Calculated properties

Task: estimate the r2SCAN+rVV10 result for CsSe3YZn (space group Cmcm) (300 K).
Answer: median mean free path of heat-carrying phonons 13 nm, median v_g of heat-carrying phonons 1.5 km/s and median relaxation time of heat-carrying phonons 8.8 ps

Task: estimate the r2SCAN with spin–orbit coupling result for holes in Bi2O10Te2W (space group C2/c).
Answer: 600 K Seebeck coefficient when doped to 1e+18 carriers per cubic centimeter 691 uV/K, 600 K Seebeck coefficient when doped to 1e+19 carriers per cubic centimeter 493 uV/K, 600 K Seebeck coefficient when doped to 1e+20 carriers per cubic centimeter 298 uV/K and 600 K Seebeck coefficient when doped to 1e+21 carriers per cubic centimeter 127 uV/K

Task: estimate the r2SCAN+rVV10 result for BaS3Sn2 (space group P21/m) (300 K).
Answer: median mean free path of heat-carrying phonons 28 nm, median v_g of heat-carrying phonons 1.9 km/s and median relaxation time of heat-carrying phonons 14 ps

Task: estimate the r2SCAN+rVV10 and r2SCAN result for FPS3 (space group Pc).
Answer: averaged LO-phonon energy E_LO 43 meV

Q: What does HSE06 with spin–orbit coupling give for Sb2Te3 (space group C2/m)?
A: The Seebeck coefficient along the most conductive principal axis at 300 K without doping is 22 uV/K, the Seebeck coefficient along the most conductive principal axis at 600 K without doping is -9 uV/K, the Seebeck coefficient along the most conductive principal axis at 900 K without doping is -31 uV/K, the undoped Seebeck coefficient along the second-best conducting direction at 300 K is 108 uV/K, the undoped Seebeck coefficient along the second-best conducting direction at 600 K is 11 uV/K and the undoped Seebeck coefficient along the second-best conducting direction at 900 K is -67 uV/K.

Q: What does DFT-r2SCAN give for Au2MgPd (space group P4/mmm)?
A: The intraband plasma frequency Ω_p is 5.7 eV, the ⟨v_F²⟩^(1/2) is 1.05 ×10⁶ m/s, the N(E_F) for both spins is 0.18 per eV per atom, the λ_ep is 0.13, the transport EPC parameter is 0.14 and the λ_tr-weighted median phonon energy is 10 meV.

Task: estimate the DFT-r2SCAN result for IrK2O12Te3 (space group C2/m) (remark: has imaginary modes; without LO-TO splitting).
Answer: maximum zone-center phonon frequency (no LO-TO splitting) 804 1/cm

Task: estimate the DFT-r2SCAN result for Ge3Sr5 (space group I4/mcm) (remark: has imaginary modes; may be too low, without LO-TO splitting).
Answer: max. phonon frequency 200 1/cm

Task: estimate the DFT-r2SCAN result for ordered Mg0.125Zn0.875O (space group Cm) (300 K).
Answer: frequency below which phonons contribute 50% of κ_L 64 1/cm and frequency below which phonons contribute 90% of κ_L 127 1/cm

Task: estimate the r2SCAN and HSE06 result for IrO6RuSr (space group P312).
Answer: 11 component of the elastic stiffness tensor in Voigt notation 225 GPa, 12 component of the elastic stiffness tensor in Voigt notation 135 GPa, 13 component of the elastic stiffness tensor in Voigt notation 60.8 GPa, 33 component of the elastic stiffness tensor in Voigt notation 94.3 GPa, 44 component of the elastic stiffness tensor in Voigt notation 38.0 GPa and 15 component of the elastic stiffness tensor in Voigt notation -13.0 GPa

Q: What does DFT-r2SCAN give for K4PbO4 (space group P-1) (at 300 K)?
A: The grain-interior phonon thermal conductivity parallel to a at 100 nm grain size is 1.1 W m-1 K-1, the grain-interior phonon thermal conductivity parallel to b at 100 nm grain size is 0.99 W m-1 K-1 and the intragrain lattice thermal conductivity along c for a grain size of 100 nm is 0.92 W m-1 K-1.

Task: estimate the DFT-r2SCAN result for CNTi2 (space group P4/mmm).
Answer: energy below which phonons contribute half of the electrical resistivity at 77 K 23 meV